Computed values

trigonal SrFe2Sb2 in #164; PET-OMat-S (machine-learned potential); formation enthalpy: -0.10 eV atom⁻¹
monoclinic LuSbI6 in #5; HSE06+D3(BJ); formation enthalpy: -1.30 eV atom⁻¹
tetragonal AcAgOSe in #129; hybrid DFT (HSE06); formation enthalpy: -2.14 eV atom⁻¹
trigonal GeGaAsTe in #156; r2SCAN+D3(BJ); formation enthalpy: -0.18 eV atom⁻¹